Ti2V2GeSi7 [C2], Cu replacing Si (Cu_Si) (next to 5 Si, 3 Ti and 2 V), 14.3% Cu doping by PBE → lattice constant a 8.544 Å, lattice constant b 8.156 Å, lattice constant c 4.761 Å, mean distance from the doped site to its 10 nearest neighbours 2.634 Å, change in volume per atom 0.936 %
InGaNAs(11-20) slab [R3m], t_film = 3.8 Å by PBE → electron affinity 3.75 eV
IrCoGeSi(100) slab [P2_1], t_film = 13.8 Å by optB88-vdW → density of states within about 0.2 eV of the Fermi level 0.666 states/eV per atom
TaNbCo4 [F-43m], Zn substituting for Co, 1 in 16 by PBE → density of states within about 0.4 eV of the Fermi level 1.390 states/eV per atom
gray As [R-3m] by LDA → bulk modulus 64 GPa [measured: bulk modulus 59 GPa]
Si3Ge(010) slab [Cc], 10.1-Å-thick slab passivated with hydrogen by PBE → electron affinity 3.94 eV
LuAl3 [P63/mmc], (0001) surface, 6.9 Å film by PBEsol → surface energy 1.34 J/m2
Li5Sn2 [R-3m], neutral Sn vacancy (V_Sn), simulation box of 28 atoms by r2SCAN → density of states within about 0.4 eV of the Fermi level 0.212 states/eV per atom